According to r2SCAN meta-GGA, Bi2 Co2 O7 Rb2 (C2/m) has a net moment of 0.00 μB/atom. At the r2SCAN meta-GGA level, As2 Co2 Sr1 (I4/mmm) (+6.75% shear deformation between [001] and [110]) shows a net moment of 0.24 μB/atom. According to DFT (PBE), ordered PtReS₃.₅Se₀.₅ (P3m1) has a net moment of 0.02 μB/atom. According to DFT (PBEsol), Ge3 Ni6 Si3 Ti1 (P6̄m2) has a net moment of 0.04 μB/atom.